Simulation summary

O vacancy near the o-Hf₀.₅Zr₀.₅O₂(100)/a-SiO₂ interface, a-SiO₂ side, 0.7 Å from interface 2, local coordination 1 Hf + 1 Si
functional: HISS
remark: one site in one model; shallow levels aren't counted; includes a wider rearrangement of the stack; probably a metastable form
equilibrium defect charge state for EF at the orthorhombic Hf₀.₅Zr₀.₅O₂ VBM: 2 e